Relaxed structures from a DFT study of the aqueous cleavage of the Si-Ge bond of SiH2(GeH3)-GeH3 (a cluster model of SiGe) by HF; 2 further explicit waters

They can include metastable forms and fragments. Learned potentials proposed many of the starting structures.

The reactants' complex (1 F, 2 Ge, 13 H, 2 O and 1 Si atoms, singlet), relaxed in B3LYP-D4 in a continuum of water:
19
pbc="F F F"
Ge -1.109 -1.569 1.162
Si -1.323 -0.393 -0.908
Ge 0.467 -1.011 -2.367
F 1.801 2.344 -1.362
O -0.278 1.851 2.242
O 1.845 1.084 0.741
H 0.335 -1.458 1.693
H -2.064 -1.015 2.241
H -1.427 -3.066 0.961
H -2.626 -0.727 -1.544
H -1.3 1.073 -0.66
H 1.816 -0.949 -1.621
H 0.551 -0.089 -3.602
H 0.266 -2.459 -2.862
H 1.804 1.815 -0.515
H -0.553 1.156 2.861
H -1.044 1.97 1.658
H 1.782 0.128 0.584
H 1.057 1.317 1.3

The products' complex (1 F, 2 Ge, 13 H, 2 O and 1 Si atoms, singlet), relaxed in B3LYP-D4 in a continuum of water:
19
pbc="F F F"
Ge 0.659 1.892 0.435
Si 0.785 0.839 -1.703
Ge -2.8 -0.423 0.453
F -0.213 1.776 -2.657
O 2.358 -0.591 -0.359
O 0.82 -2.247 1.196
H 0.274 0.882 1.532
H 2.022 2.51 0.814
H -0.392 3.023 0.436
H 2.071 0.966 -2.421
H 0.153 -0.49 -1.83
H -2.408 0.803 -0.387
H -1.917 -1.618 0.049
H -4.275 -0.78 0.196
H -0.105 -2.085 0.944
H 2.858 -1.156 -0.968
H -2.595 -0.116 1.946
H 1.835 -1.216 0.202
H 0.869 -1.967 2.123

An intermediate (1 F, 2 Ge, 13 H, 2 O and 1 Si atoms, singlet), relaxed in B3LYP-D4 in a continuum of water:
19
pbc="F F F"
Ge -1.92 -0.712 1.164
Si -1.479 0.695 -0.725
Ge 0.011 -1.19 -1.781
F -2.436 2.031 -0.111
O 2.011 2.029 0.857
O 1.949 -0.416 1.144
H -0.623 -1.163 1.888
H -2.816 -0.091 2.269
H -2.606 -2.026 0.718
H -0.253 1.542 -0.795
H -2.331 0.554 -1.937
H 0.547 -0.863 -3.226
H 1.41 -1.536 -1.097
H -0.51 -2.66 -1.991
H 1.768 -0.833 0.258
H 2.835 2.321 0.429
H 1.295 2.274 0.242
H 1.161 -0.62 1.69
H 1.986 0.663 1.006
